Computed values

CuAsSe (space group P-3m1) was studied in HISS+SOC, where its calculated band gap equals 0.0 eV.